DFT results

r²SCAN predicts that BaGe2I6 (space group R-3m) (remark: doubtful: it includes the strain energy of another functional's geometry) has a formation energy of -0.97 eV per atom. r²SCAN predicts that AgBeAs (space group P63/mmc) has a formation energy of 0.04 eV per atom. vdW-DF-cx predicts that BaPbO3 (barium metaplumbate) (space group No. 74) has a formation energy of -1.93 eV per atom. r2SCAN+rVV10+SOC predicts that PtZnAu2 (space group No. 139) (remark: doubtful: it includes the strain energy of another functional's geometry) has a formation energy of -0.22 eV per atom. PET-OMat-S (machine-learned potential) gives CdHgZn2TeSe3 (space group No. 8) a formation energy of -0.50 eV per atom. Experiment gives NiAl (Pm-3m) a formation enthalpy of -118.5 kJ/mol (298 K). rSCAN gives NiAl (space group P213) (remark: doubtful: it includes the strain energy of another functional's geometry) a formation energy of -0.65 eV per atom. r²SCAN predicts that SnGe7 (space group No. 156) has a formation energy of 0.05 eV per atom. AM05 predicts that ZrVP (space group No. 189) has a formation energy of -1.13 eV per atom. HSE predicts that Ag2HgSnTeSe3 (space group No. 8) (remark: doubtful: it includes the strain energy of another functional's geometry) has a formation energy of -0.31 eV per atom. r2SCAN+D3(BJ)-ATM predicts that Mg3Zn2Se5 (space group No. 166) has a formation energy of -1.09 eV per atom. optB86b-vdW gives Bi4Te3S3 (space group No. 31) (remark: doubtful: it includes the strain energy of another functional's geometry) a formation energy of -0.29 eV per atom. HSE gives KScIn2Br6 (space group No. 146) a formation energy of -1.49 eV per atom. HSE predicts that Ga2AlBAs4 (space group No. 160) has a formation energy of -0.25 eV per atom. GGA-PBEsol gives CuPt4 (space group No. 87) a formation energy of -0.07 eV per atom. r²SCAN gives CoPdNi2 (space group No. 160) a formation energy of 0.06 eV per atom. r²SCAN gives ZrAgGa2 (space group No. 123) a formation energy of -0.42 eV per atom.